Within HSE06 (partly with r2SCAN force constants) + T-matrix and Boltzmann transport, As at an interstitial site (Asᵢ) in 3C-SiC (charge +5, defect conc. 1E20 cm-3, w/o free-carrier scattering) (remark: the same calculation in r2SCAN missed its lab check on dopants that give free carriers; the defect's scattering is probably a little low) is found to have an average inverse relaxation time for phonon-defect scattering at 2 THz of 0.58 ns⁻¹, an average inverse relaxation time for phonon-defect scattering at 3 THz of 3.3 ns⁻¹, an average inverse relaxation time for phonon-defect scattering at 4 THz of 13 ns⁻¹, an average inverse relaxation time for phonon-defect scattering at 6 THz of 180 ns⁻¹, an average inverse relaxation time for phonon-defect scattering at 8 THz of 230 ns⁻¹ and an average inverse relaxation time for phonon-defect scattering at 12 THz of 260 ns⁻¹.